{"formula": "monoclinic IO2", "sg": "No. 14", "case": "neutral O vacancy (site 1 of 4), cell size N_atoms = 24", "xc": "r2SCAN+D3(BJ)", "mean radial shift ⟨Δr⟩ of the defect's first neighbours (negative if inward) [Å]": -0.177, "largest displacement magnitude among host-lattice atoms [Å]": 0.707}
{"formula": "tetragonal Rh2SrZn2", "sg": "No. 139", "case": "neutral Zn antisite on the Rh site (4-fold site), cell size N_atoms = 30", "xc": "DFT (PBEsol)", "electronic DOS in a window of about ±0.4 eV centered on the Fermi energy [states/eV per atom]": 0.525}
{"formula": "trigonal As8Ga3In5", "sg": "No. 156", "case": "neutral Ga antisite on the In site (site 3 of 3), cell size N_atoms = 32", "xc": "DFT (PBEsol)", "calculated HOMO-LUMO gap [eV]": 0.000}
{"formula": "(100) orthorhombic In3ScZr2 surface", "sg": "No. 65", "case": "film 4.4 angstroms in thickness", "xc": "HSE06 hybrid DFT", "electronic DOS in a window of about ±0.2 eV centered on the Fermi energy [states/eV per atom]": 0.652}
{"formula": "(010) orthorhombic LaRh2Zn5 surface", "sg": "No. 71", "case": "film 11.2 angstroms in thickness", "xc": "DFT (PBEsol)", "surface formation energy [J/m²]": 1.16}
{"formula": "HgPb3Te4", "sg": "Pm-3m", "xc": "r2SCAN meta-GGA", "bulk modulus [GPa]": 42}
{"formula": "(110) cubic AuCaPtSr surface", "sg": "No. 216", "case": "film 10.2 angstroms in thickness", "xc": "HSE06 hybrid DFT", "remark": "doubtful", "workfunction [eV]": 2.48}
{"formula": "trigonal Al2C2Ti3W", "sg": "No. 156", "case": "substitutional Zr on the Ti site (site 2 of 3), sublattice concentration 1/12", "xc": "DFT (PBEsol)", "electronic DOS in a window of about ±0.4 eV centered on the Fermi energy [states/eV per atom]": 0.382}
{"formula": "(100) orthorhombic Al2Ga3P5 surface", "sg": "No. 44", "case": "film 5.8 angstroms in thickness", "xc": "r2SCAN+D3(BJ)-ATM", "remark": "doubtful: it includes the strain energy of another functional's geometry", "surface formation energy [J/m²]": 1.15}
{"formula": "tetragonal AlAu2BaGa", "sg": "No. 119", "case": "neutral H at an interstitial site, cell size N_atoms = 25", "xc": "SOGGA11", "electronic DOS in a window of about ±0.4 eV centered on the Fermi energy [states/eV per atom]": 0.489}
{"formula": "tetragonal CoNi2Zn", "sg": "No. 139", "case": "substitutional Pt on the Co site, sublattice concentration 1/8", "xc": "r2SCAN+rVV10", "electronic DOS in a window of about ±0.4 eV centered on the Fermi energy [states/eV per atom]": 0.757, "DOS spin polarization near E_F [%]": -61.34, "largest single-site spin moment (m_max) [μB]": 2.023}
{"formula": "orthorhombic BiKO5Sr2", "sg": "No. 71", "xc": "r2SCAN+D4", "average volume per atom [A^3/atom]": 16.9}